Computed values

hexagonal La<sub>5</sub>ZnPb<sub>3</sub> (space group #193), +1.6% biaxial strain in the (0001) plane by DFT-r2SCAN → DOS within ~0.4 eV of E<sub>F</sub> 1.019 states/eV per atom, E(ε) − E(0) 5.534 meV per atom, direction-averaged in-plane stress σ<sub>ip</sub> (positive for tension) 1.659 GPa
trigonal BaHfSb<sub>2</sub>O<sub>8</sub> (space group #164) by CHGNet 0.3.0 (machine-learned potential) → Hill-averaged shear modulus G<sub>H</sub> 6.62 GPa, Young's modulus E in the Hill approximation 19.01 GPa, second-order elastic constant C<sub>11</sub> 68.90 GPa, second-order elastic constant C<sub>12</sub> 57.21 GPa, second-order elastic constant C<sub>13</sub> 29.01 GPa, second-order elastic constant C<sub>33</sub> 73.55 GPa
monoclinic MoSeTe (space group #8), -1.5% biaxial strain in the (100) plane by r2SCAN+rVV10 → E(ε) − E(0) 6.459 meV per atom, direction-averaged in-plane stress σ<sub>ip</sub> (positive for tension) -2.896 GPa
monoclinic KBi<sub>2</sub>NbO<sub>6</sub> (space group #12) by r2SCAN50 → calculated band gap 6.80 eV
monoclinic SnGe (space group #12), -2.4% biaxial strain in the (010) plane by DFT-PBEsol → mean atomic volume 21.7 A^3/atom
rhombohedral GeSiC<sub>2</sub> (space group #160), at 3 GPa by r2SCAN+rVV10 → dilatation ΔV/V -3.613 %
rhombohedral MgNiSn<sub>2</sub>O<sub>6</sub> (space group #146), spins alternating (0001) planes by DFT-r2SCAN → largest single-site spin moment (m<sub>max</sub>) 1.691 μ_B, total energy relative to the FM-initialised calculation -2.08 meV per Ni atom
trigonal Sr<sub>2</sub>MgH<sub>6</sub> (space group #164) by DFT-PBEsol → mean atomic volume 11.7 A^3/atom
orthorhombic Ag<sub>3</sub>SnTe<sub>4</sub> (space group #31) by SevenNet-l3i5 (machine-learned potential) → formation energy per atom -0.13 eV per atom
IrSi (space group Pmmn) by LAK (remark: doubtful: it includes the strain energy of another functional's geometry) → formation energy per atom -0.56 eV per atom; vs observed: IrSi (Pnma): formation enthalpy = -133.89 kJ/mol, or -0.69383 eV/atom
cubic Na<sub>6</sub>Bi<sub>2</sub>SC<sub>4</sub>O<sub>16</sub> (space group #203) by DFT-PBEsol → formation energy per atom -1.57 eV per atom
SrFeSn2Ge (space group I4mm) by optB88-vdW → magnetic moment per atom 0.24 μ_B/atom
tetragonal MgRuO<sub>4</sub> (space group #141) by SevenNet-l3i5 (machine-learned potential) → mean atomic volume 12.7 A^3/atom
rhombohedral Sc<sub>4</sub>NiPt<sub>2</sub>Cu (space group #166) by PET-OMat-S (machine-learned potential) → Hill-averaged shear modulus G<sub>H</sub> 40.25 GPa, Young's modulus E in the Hill approximation 108.2 GPa, second-order elastic constant C<sub>11</sub> 178.4 GPa, second-order elastic constant C<sub>12</sub> 89.04 GPa, second-order elastic constant C<sub>13</sub> 79.06 GPa, second-order elastic constant C<sub>33</sub> 187.9 GPa
trigonal PbHg<sub>3</sub>SSe<sub>3</sub> (space group #156) by optB88-vdW → mean atomic volume 31.7 A^3/atom
tetragonal CaFeIrGe<sub>2</sub> (space group #119) by PBEsol+SOC → magnetic moment per atom 0.16 μ_B/atom
monoclinic Ge<sub>6</sub>Se<sub>5</sub>Te (space group #12), -1% uniaxial strain along [010] by MACE-MPA-0 (machine-learned potential) → mean atomic volume 23.8 A^3/atom
monoclinic Cd<sub>4</sub>Mg<sub>2</sub>SeTe<sub>5</sub> (space group #8) by N12 → m<sub>e</sub>* 0.10 m_e
trigonal SiSe<sub>2</sub> (silicon diselenide) (space group #164), -3% uniaxial strain along [11-20], other dimensions held by r2SCAN+D3(BJ) → calculated smallest direct gap 1.477 eV
Hf2S2SeTe (space group Pm) by rVV10 (remark: doubtful: the gap is so narrow that the bands may be crossed or inverted) → calculated smallest direct gap 0.233 eV
tetragonal Ti<sub>4</sub>NbCo<sub>5</sub> (space group #123), at 12 GPa by rMS-RPBEl (remark: doubtful) → DOS within ~0.2 eV of E<sub>F</sub> 0.706 states/eV per atom, largest single-site spin moment (m<sub>max</sub>) 1.055 μ_B
orthorhombic FeMn (space group #51) by DFT-PBEsol → ρ 9.177 g/cc, average nearest-neighbor distance ⟨d<sub>NN</sub>⟩ 2.394 Å, lattice parameter along the a axis 3.880 Å, unit-cell parameter b 2.444 Å, c lattice constant 4.228 Å, average Mn-site bond length (12 nearest neighbors) 2.420 Å
tetragonal MnPd (space group #123), +0.75% uniaxial strain along [001] by DFT (LDA) → magnetic moment per atom 0.00 μ_B/atom
orthorhombic CdSnAs<sub>2</sub> (cadmium tin arsenide) (space group #40) by DFT-r2SCAN → mean atomic volume 28.6 A^3/atom
hexagonal La<sub>3</sub>CuZrS<sub>7</sub> (space group #173), +2.4% biaxial strain in the (10-10) plane, other dimensions held by vdW-DF-C09 → calculated smallest direct gap 2.022 eV
tetragonal Ir<sub>2</sub>CoAl<sub>2</sub> (space group #139) by PET-OMat-S (machine-learned potential) → lowest q = 0 optical phonon frequency ν<sub>opt</sub> (minus sign if imaginary) 108.2 1/cm
rhombohedral Sc<sub>2</sub>InSbO<sub>6</sub> (space group #146), on the lattice of Sc2BiSbO6 by DFT-PBEsol → Hill-averaged shear modulus G<sub>H</sub> 47.40 GPa, Young's modulus E in the Hill approximation 115.8 GPa, second-order elastic constant C<sub>11</sub> 162.2 GPa, second-order elastic constant C<sub>12</sub> 56.35 GPa, second-order elastic constant C<sub>13</sub> 23.46 GPa
monoclinic Sc<sub>2</sub>Pb<sub>3</sub>Ge (space group #6) by PET-OMat-S (machine-learned potential) → Hill-averaged shear modulus G<sub>H</sub> 24.79 GPa, Young's modulus E in the Hill approximation 64.71 GPa, Poisson's ratio ν<sub>H</sub> in the Hill approximation 0.305, polycrystalline longitudinal elastic wave velocity v<sub>l</sub> 3.164 km s⁻¹, polycrystalline shear wave velocity 1.676 km s⁻¹, elastic-constant Debye temperature T<sub>D</sub> 191.8 K
tetragonal WAl<sub>8</sub> (space group #139), +1% biaxial strain in the (001) plane by DFT (LDA) → DOS within ~0.2 eV of E<sub>F</sub> 0.478 states/eV per atom, E(ε) − E(0) 1.690 meV per atom, direction-averaged in-plane stress σ<sub>ip</sub> (positive for tension) 1.623 GPa
trigonal Ti<sub>3</sub>CoIr<sub>2</sub>Si<sub>3</sub> (space group #156) by DFT-PBEsol → formation energy per atom -0.46 eV per atom
Li4CuCl5 (space group R3m) by MACE-MPA-0 (machine-learned potential) → lowest q = 0 optical phonon frequency ν<sub>opt</sub> (minus sign if imaginary) 32.45 1/cm
rhombohedral LaY<sub>2</sub>B<sub>6</sub> (space group #166) by PET-OMat-S (machine-learned potential) → mean atomic volume 12.8 A^3/atom